Computed values

Formula	Space group	Theory	Result
TaNi₆Zn	P4/mmm, tetragonal	r2SCAN	mean Bader effective charge QB of Ta 1.37 e; mean Bader effective charge QB of Ni -0.28 e; mean Bader effective charge QB of Zn 0.31 e
Co₃(N₂H₄)₂(N₃)₆	P2₁/c, monoclinic	r2SCAN	mean Bader effective charge QB of Co 1.35 e; mean Bader effective charge QB of N -0.34 e; mean Bader effective charge QB of H 0.44 e
Ca₈SnN₂	Immm, orthorhombic	r2SCAN+rVV10	mean Bader effective charge QB of Ca 1.10 e; mean Bader effective charge QB of Sn -2.69 e; mean Bader effective charge QB of N -2.11 e
K₄TlCe₃Se₈	R3̄m, rhombohedral	r2SCAN+rVV10	mean Bader effective charge QB of K 0.80 e; mean Bader effective charge QB of Tl 0.70 e; mean Bader effective charge QB of Ce 1.85 e; mean Bader effective charge QB of Se -1.18 e
Cu11In9	P2/m	r2SCAN	mean Bader effective charge QB of Cu -0.23 e; mean Bader effective charge QB of In 0.28 e
LiAgUTe₃	Cmcm, orthorhombic	r2SCAN+rVV10	mean Bader effective charge QB of Li 0.91 e; mean Bader effective charge QB of Ag -0.13 e; mean Bader effective charge QB of U 1.75 e; mean Bader effective charge QB of Te -0.84 e
C6H16Cl6N4O4Re	P-1	r2SCAN+rVV10	mean Bader effective charge QB of N -1.34 e; mean Bader effective charge QB of H 0.50 e; mean Bader effective charge QB of Re 1.83 e; mean Bader effective charge QB of C 0.68 e; mean Bader effective charge QB of O -1.24 e; mean Bader effective charge QB of Cl -0.58 e
RbAgScBr₅	C2/c, monoclinic	r2SCAN+rVV10	mean Bader effective charge QB of Rb 0.86 e; mean Bader effective charge QB of Ag 0.50 e; mean Bader effective charge QB of Sc 1.93 e; mean Bader effective charge QB of Br -0.66 e
C₁₆H₁₂CoN₆S₂	C2/c, monoclinic	r2SCAN+rVV10	mean Bader effective charge QB of Co 1.42 e; mean Bader effective charge QB of C 0.24 e; mean Bader effective charge QB of N -1.33 e; mean Bader effective charge QB of H 0.20 e; mean Bader effective charge QB of S 0.15 e
Cu₂InSeS₂	Cc, monoclinic	r2SCAN	mean Bader effective charge QB of Cu 0.55 e; mean Bader effective charge QB of In 1.25 e; mean Bader effective charge QB of Se -0.65 e; mean Bader effective charge QB of S -0.85 e
ordered MnTe₀.₅Se₁.₅	P3̄m1, trigonal	r2SCAN+rVV10	mean Bader effective charge QB of Mn 1.07 e; mean Bader effective charge QB of Te -0.26 e; mean Bader effective charge QB of Se -0.63 e
Sc₂Cu₅Al₅	Pmmm, orthorhombic	r2SCAN	mean Bader effective charge QB of Sc 1.59 e; mean Bader effective charge QB of Cu -1.61 e; mean Bader effective charge QB of Al 0.97 e
KBe₂ScF₈	C2/m, monoclinic	r2SCAN	mean Bader effective charge QB of K 0.93 e; mean Bader effective charge QB of Be 1.78 e; mean Bader effective charge QB of Sc 2.29 e; mean Bader effective charge QB of F -0.85 e
CaLaPd2Pt6B2	P6/mmm	r2SCAN	mean Bader effective charge QB of Ca 1.49 e; mean Bader effective charge QB of La 1.74 e; mean Bader effective charge QB of Pd -0.27 e; mean Bader effective charge QB of Pt -0.56 e; mean Bader effective charge QB of B 0.33 e
TaNb₂W	F4̄3m, cubic	r2SCAN	mean Bader effective charge QB of Ta 0.26 e; mean Bader effective charge QB of Nb 0.39 e; mean Bader effective charge QB of W -1.03 e
C₅H₇N₃OS	P1̄, triclinic	r2SCAN+rVV10	mean Bader effective charge QB of C 0.80 e; mean Bader effective charge QB of H 0.16 e; mean Bader effective charge QB of O -1.19 e; mean Bader effective charge QB of N -1.36 e; mean Bader effective charge QB of S 0.18 e